Computed values

TiV$_3$ (Cmcm, orthorhombic), (001) surface plane, film thickness 4.2 Å by PBEsol -> density of states within about 0.2 eV of the Fermi level 1.211 states/eV per atom
WRh$_8$, thin (110)-oriented layer, around 11 Å thick, {100} surface in the parent cubic setting by vdW-DF-cx -> density of states within about 0.2 eV of the Fermi level 1.201 states/eV per atom
dinickel silicide (Ni$_2$Si) (P4/nmm, tetragonal), (100) surface plane, film thickness 15.3 Å by r2SCAN+rVV10 -> density of states within about 0.2 eV of the Fermi level 0.279 states/eV per atom
YMn6Ge6 (P6/mmm), (10-11) surface, 7.7 Å film by r2SCAN -> density of states within about 0.2 eV of the Fermi level 0.606 states/eV per atom, spin polarisation near the Fermi level -12.50 %, largest spin moment on one atom 3.967 μB
V$_5$Mo$_2$ (C2/m, monoclinic) by PBEsol -> density of states within about 0.2 eV of the Fermi level 1.220 states/eV per atom, shear modulus (Hill average) 49.27 GPa, Young's modulus (Hill average) 137.5 GPa, Poisson's ratio (Hill average) 0.396, longitudinal speed of sound in a polycrystal 6.047 km/s, transverse speed of sound in a polycrystal 2.513 km/s
CaTaGe (P4/nmm, tetragonal), (101) surface plane, film thickness 3.6 Å by r2SCAN+SOC -> density of states within about 0.2 eV of the Fermi level 0.834 states/eV per atom
Ag$_2$ZnIn (I4/mmm, tetragonal), (100) surface plane, film thickness 4.1 Å by r2SCAN+SOC (remark: doubtful) -> density of states within about 0.2 eV of the Fermi level 0.436 states/eV per atom
Ta$_4$CoP (P4/mcc, tetragonal), (101) surface plane, film thickness 7.7 Å by PBEsol -> density of states within about 0.2 eV of the Fermi level 0.961 states/eV per atom